Simulation summary

free-standing (-111) slab of monoclinic (P21/c) ZrO2 with 5 cation layers, 4 substitutional (NH)_O per 44 Å² of each surface
functional: r²SCAN+rVV10
remark: not checked against measurements; sensitive to the arrangement of H; the k-mesh can miss a band edge
E_vac − E_CBM averaged over both faces: 1.00 eV

RuTi (space group Pm-3m), gold diffusion by exchange with a vacancy, Ti sublattice, paired with V_Ti, rich limits at the elemental references or the onset of spontaneous vacancy formation, other compounds not considered
functional: RPBE on r²SCAN geometries
remark: the same calculation in r2SCAN missed its lab check; may not be converged with the cell's size; an upper bound; diffusion in real samples may be far faster
Ru-rich activation energy for diffusion via equilibrium vacancies: 4.57 eV
Ti-rich activation energy for diffusion via equilibrium vacancies: 6.05 eV

AlN (aluminium nitride) (space group P63mc), ordered alloy formed by replacing 1 out of every 8 Al atoms with Sn, wurtzite-derived Al7SnN8 supercell, neutral, Cm, under [0001] uniaxial tension, remaining stresses fully relaxed
functional: r2SCAN meta-GGA
remark: not checked against measurements; the cell distorts with no load, and only one orientation of that was followed; earlier instabilities weren't tested
ideal tensile strength (first maximum of the true stress): 29.5 GPa
engineering strain at the peak of the tensile stress–strain curve: 11.9 %
relative change in ideal tensile strength (ITS) compared with the undoped material: -31.0 %

one Mg atom on suspended single-layer 1H-MoTe2 containing one Mo vacancy
functional: r²SCAN+rVV10
remark: not checked against measurements; leaving the opening costs more
out-of-plane migration barrier through the layer from the landing site: 0.00 eV